{"compound": "Ba3Sr3P4O16", "space_group": "C2/m, monoclinic", "system": "O-site Cl (site 1 of 6), 1/16 substitution", "method": "PBEsol", "total spin magnetic moment of the cell [μ_B]": 1, "largest single-site spin moment (m_max) [μ_B]": 0.104}
{"compound": "LiGaSe2", "space_group": "R3m", "system": "(11-20) surface, 10.1 Å film", "method": "LDA", "electron affinity χ [eV]": 4.9}